Simulation summary

According to GGA-PBEsol, Pd6AlCd (P4/mmm) has a density of states within about 0.4 eV of the Fermi level of 0.832 states/eV per atom.
According to r2SCAN+SOC, the (110) surface of HgSnBi2 (Fm-3m) (5.4 Å film) (remark: doubtful) has a density of states within about 0.2 eV of the Fermi level of 0.403 states/eV per atom.
According to SOGGA, the monoclinic Ga3Al2Sb5(100) surface (C2) (4.8 Å film) (remark: doubtful: it includes the strain energy of another functional's geometry) has a surface energy of 0.84 J/m².
At the MACE-MPA-0 (machine-learned potential) level, Pb incorporated on the Ag sublattice in trigonal RbKAg2Te2 (P-3m1) (1 in 8) shows a substitution energy of 0.73 eV.
According to WC, the orthorhombic Sc3NiZn2(010) surface (Cmmm) (13.7 Å film) (remark: doubtful: it includes the strain energy of another functional's geometry) has a surface energy of 1.46 J/m².
According to r2SCAN meta-GGA, a neutral Hf-on-Ru antisite in tetragonal HfRuPtSi2 (I-4m2) (45-atom cell, from the pure elements) has a defect formation energy of 1.75 eV.
According to r2SCAN meta-GGA, the orthorhombic Fe4Co(001) surface (Fmmm) (9.9 Å film) has a surface energy of 2.59 J/m².
According to GGA-PBEsol, Ru2PdNiSi4 (Pm) has a volume of 13.2 Å³ per atom.